r2SCAN meta-GGA predicts that the fluorine interstitial (F(i)) in InGaZnO4 (space group P2/m) (Ga and Zn ordered in rows, charge -1, atom: Zn with 5 O at 1.99 to 2.30 Å and 1 F at 2.02 Å, 2.0 Å from the defect) has a Bader charge of Zn (ground state) of 1.38 e and a change in the Bader charge of Zn (from the perfect crystal) of 0.05 e.
r2SCAN on r2SCAN+rVV10 geometries gives a surface Zn atom (bonded to 4 O, and to O of the adsorbate; 1.1 Å below the adsorbate-free surface's top heavy atom) beside reacted acetic acid (split into C2H3O2 (on Zn) and H (on O)) on hydroxylated wurtzite ZnO(0001), with 5.6 bridging OH per nm² (coverage 0.92 per nm²) (remark: the slab has an unscreened polarization field; other products may be lower) a Bader charge of Zn (ground state) of 1.34 e and a Bader charge of Zn (with the core hole, counting its charge) of 1.93 e.